Within HSE, B on C's site next to interstitial H in 4H-SiC [P63mc] (on the quasi-cubic site of C, net spin 1 μB at charge -1 and 0 μB at charge -2) (remark: one charge is never the lowest (negative U); the pair isn't bound at some charges; one vibration describes it poorly; such barriers missed their lab check, and real ones can be far lower) is found to have a classical electron trapping barrier from configuration-coordinate potential energy curves, defect charge -1 before capture of 0.17 eV.